DFT results

SnSbAs2 [R3m]
functional: r2SCAN meta-GGA
remark: doubtful: it includes the strain energy of another functional's geometry
E_f: 0.07 eV/atom

Sn3CuO4, point defect P_O (next to 4 Sn) in a sheet, on 1 of 16 sublattice sites
functional: HSE06 hybrid DFT
energy of substitution: 5.23 eV